Computed values

Formula & Space group & Theory & net spin moment [Bohr magnetons per atom] \\
\hline
Ni7Ge & P-6m2 & r²SCAN-L & 0.35 \\
orthorhombic Ni3CuCo6Ru6 & Fmm2 & r²SCAN+rVV10 & 0.97 \\